Q: What does r²SCAN give for the point defect V_Ni (q = 0) in ZrNiCuAl (#164) (32-atom simulation cell)?
A: The mean outward shift of the defect site's first shell of neighbours is -0.007 Å and the largest shift of a host atom is 0.194 Å.

Q: What does HSE06 give for the point defect V_O (q = 0) (site 3 of 4) in lutetium pyrosilicate (Lu2Si2O7) (#92) (44-atom simulation cell)?
A: The mean outward shift of the defect site's first shell of neighbours is -0.226 Å and the largest shift of a host atom is 0.236 Å.

Q: What does r²SCAN give for a neutral Rh vacancy in RuRhCo (I4mm) (27-atom cell)?
A: The mean outward shift of the defect site's first shell of neighbours is -0.017 Å and the largest shift of a host atom is 0.036 Å.

Q: What does HSE06 give for the point defect V_Pb (q = 0) in CsPb2F5 (#139) (32-atom simulation cell)?
A: The mean outward shift of the defect site's first shell of neighbours is 0.262 Å and the largest shift of a host atom is 1.615 Å.

Task: estimate the r²SCAN result for the point defect In_Pd (q = 0) (site 3 of 3) in Ba2Pd4InSn3 (#115) (30-atom simulation cell).
Answer: mean outward shift of the defect site's first shell of neighbours 0.167 Å and largest shift of a host atom 0.363 Å

Q: What does r²SCAN give for the point defect V_Al (q = 0) (site 1 of 3) in InAlSb2 (#6) (48-atom simulation cell)?
A: The mean outward shift of the defect site's first shell of neighbours is -0.271 Å and the largest shift of a host atom is 0.613 Å.

Q: What does r²SCAN give for the point defect V_W (q = 0) in h-tungsten trioxide (#193) (24-atom simulation cell)?
A: The mean outward shift of the defect site's first shell of neighbours is 0.192 Å and the largest shift of a host atom is 1.282 Å.

Q: What does r²SCAN give for the point defect V_La (q = 0) (site 2 of 2) in La3Rh9P2 (#164) (28-atom simulation cell)?
A: The mean outward shift of the defect site's first shell of neighbours is -0.042 Å and the largest shift of a host atom is 0.135 Å.